Computed values

1. Sc4CuS2 (scandium copper sulfide) [P63/mmc], neutral vacancy on the Cu sublattice (VCu): r2SCAN change of the net moment by a vacancy 0.00 μB
2. CaZn [Cmcm], (010) surface: RPBE adsorption energy of N by RPBE -0.68 eV
3. triclinic Ag2Mo2O7: r2SCAN density 5.79 g/cm³, energy above competing phases -4 meV/atom, cohesive energy 4.95 eV/atom
4. Ti3ZnB4 (titanium zinc boride) [Pmmm]: r2SCAN volume 10 Å³/atom
5. Ca2BN2F [Pnma]: HSE06 calculated least direct gap 4.13 eV
6. Mn-Co-Al compound Mn5Co6Al [P-3m1]: r2SCAN (remark: the magnetic order is undecided) magnetic moment 1.7 μB/atom
7. GdCuW2O8 [P-1]: r2SCAN+U shear modulus 45 GPa, Young's modulus 120 GPa
8. Lu16Bi15MoO48 (lutetium bismuth molybdenum oxide) [R3]: r2SCAN volume 15 Å³/atom
9. La5AlTe4 (lanthanum aluminum telluride) [I4/m]: r2SCAN+rVV10 (remark: 85% if the elements aren't told apart) share of the equilibrium shape on its main form of face 51 %
10. vacancy-ordered double perovskite Cs2ZrCl6, neutral vacancy on the Cl sublattice (VCl): r2SCAN+rVV10 change of the net moment by a vacancy 0.97 μB
11. Ag8PtIn7Te8Se8 [P1]: r2SCAN+rVV10 largest atomic moment 0.17 μB, magnetisation 0.00 T, lead of parallel spins over the best other order -6 meV per magnetic atom
12. AgFe2Cl6 (silver iron chloride) [C2]: r2SCAN+U+rVV10 volume 25 Å³/atom
13. Ca-Y-Ni compound Ca3YNi8 [R3m]: r2SCAN (remark: the magnetic order is undecided) magnetic moment 0.1 μB/atom
14. LaPt2Al2 [I4/mmm]: r2SCAN volume 20 Å³/atom
15. Tl2PbMo2O8 (thallium lead molybdenum oxide) [R-3m], (11-20) facet, against: GaAs: band alignment (HSE06, as a correction to r2SCAN+rVV10) (remark: the crystal distorts in a learned potential) barrier for electrons from GaAs by HSE06 0.91 eV, barrier for holes from GaAs by HSE06 1.82 eV, limiting barrier from GaAs by HSE06 0.91 eV
16. (102) Ca8Ti7GeO24 surface [I4/m]: r2SCAN surface energy 1.6 J/m2
17. Sc-Au-Ga compound Sc4AuGa3 [P4/mmm], (102) facet: r2SCAN+rVV10 surface energy 1.5 J/m2
18. Ho5V2O12 (holmium vanadium oxide) [C2/m], (11-2) facet: band alignment (HSE06, as a correction to r2SCAN+rVV10) (remark: about 0.3 eV less on a face of like energy; the crystal distorts in a learned potential; 4f levels left out) barrier for holes from silicon by HSE06 at the most stable face 0.77 eV
19. LaAu [Cmcm]: r2SCAN magnetic moment 0.0 μB/atom
20. Ag16Ga16Te7SeS24 [C2]: r2SCANh magnetic moment 0.0 μB/atom
21. Ag-Zn-Ga compound Ag4ZnGa [Pnma], (111) facet: RPBE work function 4.0 eV
22. TiSn3O8 (titanium tin oxide) [Immm]: HSE06 calculated least direct gap 3.75 eV, calculated band gap with spin-orbit coupling 3.75 eV
23. La2Pd2O7 (lanthanum palladium oxide) [Fd-3m]: HSE06 calculated band gap 2.0 eV
24. LaIr7 [Fm-3m]: r2SCAN bulk modulus 276 GPa
25. Ta-Sn compound Ta8Sn [I4/mmm]: PBEsol formation energy 0.0 eV/atom
26. Cu3InTe4 [I-42m]: r2SCAN density 6.17 g/cm³, energy above competing phases 9 meV/atom, cohesive energy 3.11 eV/atom, states at Fermi level 0.61 per eV per atom
27. boron carbide (B13C2): r2SCAN volume 7 Å³/atom
28. La5Ge3 [P63/mcm]: r2SCAN density 6.18 g/cm³, energy above competing phases 36 meV/atom, cohesive energy 4.73 eV/atom, states at Fermi level 0.67 per eV per atom
29. Zr13Se24 (zirconium selenide) [R-3]: r2SCAN+rVV10 volume 25 Å³/atom
30. CdZnGe2P4 [I-4]: r2SCAN+rVV10 shear modulus 46 GPa, Young's modulus 116 GPa
31. TlCuZrS3 (thallium copper zirconium sulfide) [Cmcm], (010) facet: r2SCAN+rVV10 surface energy 0.3 J/m2
32. Zr2Ti2N3 (zirconium titanium nitride) [C2/m]: r2SCAN volume 12 Å³/atom